DFT results

[r2SCAN+rVV10] orthorhombic Tb2TeSe2 in Immm: crystal density = 6.27 g/cc, energy above the lowest-energy combination of other phases = 20 meV/atom
[DFT-r2SCAN] tetragonal Fe3Co4 in I4/mmm: formation energy from the elements = -0.08 eV per atom
[DFT-r2SCAN] monoclinic Ga4SiO8 in C2/m, (10-1) face: E_surf = 1.15 J/m^2
[r2SCAN+rVV10] tetragonal Ag3BiSe4 in I-42m, (114) face (remark: perhaps lowered by a distortion): E_surf = 0.34 J/m^2
[r2SCAN+rVV10] NaLuTe2 in R-3m: formation energy from the elements = -1.50 eV per atom
[r2SCAN+rVV10] tetragonal AgIn3As2S2 in P-4m2, neutral silver vacancy (VAg): change in total supercell magnetisation on introducing a vacancy = 0.00 μB
[DFT-r2SCAN] alpha-WC, dilute Au solute: ΔH_sol(Au on W site) = 5.27 eV, heat of solution of gold on the tungsten sublattice at the solubility limit = 5.27 eV, ΔV per Au-for-W substitution = 3.1 Å3, binding energy E_bind of the Au–vacancy pair (Au on the W sublattice) = 1.46 eV
[DFT-HSE06] triclinic BaY2Si2O7F2 in P-1: computed energy band gap = 6.93 eV